Calculated properties

Compound & Symmetry & Method & Remark & E$_{form}$ [eV atom⁻¹] \\
\hline
V3Nb3Ge2Si & P-62m & DFT-LDA & doubtful & -0.50 \\